DFT results

* Zr2CN (No. 141): DFT-r2SCAN bulk modulus 247 GPa